rev-vdW-DF2 gives the elementary step Ta(NH2)Cl5* → Ta(HCl)(NH)Cl4* on the N termination of ε-TaN(10-11) (remark: this method puts whole depositions too far uphill) a ΔE_rxn (species adsorbed separately) of 0.48 eV.
RPBE//rev-vdW-DF2 predicts that the surface reaction RuCl4(ads) + AlH2(ads) → AlH2Cl(ads) + RuCl3(ads) on Ru(0001) (remark: this method puts whole depositions too far uphill) has a ΔE_rxn (species adsorbed separately) of -0.75 eV.
RPBE//rev-vdW-DF2 predicts that amidinate ligand loss from Al(N(CH3)2)(Me-amd)* to give Al(N(CH3)2)* and Me-amd* on Al/Ni-terminated NiAl(110) (Me-amd: N,N'-dimethylacetamidinate) (remark: this method puts whole depositions too far uphill) has a ΔE_rxn (species adsorbed separately) of 0.80 eV.
r2SCAN+rVV10//rev-vdW-DF2 predicts that the reaction SiBr* → Br* + Si* on Mo/Si-terminated tetragonal MoSi2(110) (remark: not checked against measurements) has a ΔE_rxn (species adsorbed separately) of -0.50 eV.
HSE06-D3(BJ)//r2SCAN+rVV10 gives the reaction SnCl4(g) → SnCl3* + Cl* (dissociative adsorption) at the two atoms of one dimer (bare Si and bare Si) on otherwise hydrogen-terminated Si(001) 2x1 surface (surface cell area 2.36 nm²) (remark: not checked against measurements) an E(product) − E(separated reactants) of -3.63 eV.
rev-vdW-DF2 predicts that SiH2OC(CH3)(CHC(CH3)(O))* → SiHOC(CH3)(CHC(CH3)(O))* + H* on Mo(110) (remark: not checked against measurements) has a ΔE_rxn (species adsorbed separately) of -0.22 eV.
rev-vdW-DF2//r2SCAN+rVV10 predicts that the reaction MeSH → SMe* + H* (by S-H scission, with the H going to the surface's N; MeSH = methanethiol) on clean TiN (100) facet (1.16 nm² surface unit cell) (remark: not checked against measurements) has a ΔE_rxn (separated reactants → adsorbed products) of -0.60 eV.
optB88-vdW//rev-vdW-DF2 predicts that the surface reaction SiH2N(C(CH3)(NCH3))(CH3)(ads) → SiHN(C(CH3)(NCH3))(CH3)(ads) + H(ads) on NiSi(111) (Ni/Si termination) (remark: not checked against measurements; the surface itself rearranges) has a ΔE_rxn (species adsorbed separately) of -0.23 eV.